DFT results

r2SCAN+rVV10 predicts that Ba<sub>3</sub>ReN<sub>4</sub>F in Pnma (spin-paired calculation) has a calculated density of 6.58 g/cc and a cohesive energy of 5.44 eV/atom.
PBEsol gives NiTa<sub>3</sub>N<sub>2</sub> in P-6m2 a calculated density of 14.40 g/cc, a decomposition energy (negative if stable) of 283 meV/atom and an electronic DOS g(E<sub>F</sub>) of 0.67 per eV per atom.
r2SCAN gives Sc<sub>3</sub>MgN in Pm-3m a calculated density of 3.13 g/cc, a decomposition energy (negative if stable) of -4 meV/atom, a cohesive energy of 4.62 eV/atom and an electronic DOS g(E<sub>F</sub>) of 0.77 per eV per atom.
r2SCAN predicts that Ca3CdHf4O12 in R3 has a calculated density of 7.05 g/cc, a decomposition energy (negative if stable) of 27 meV/atom and a cohesive energy of 6.75 eV/atom.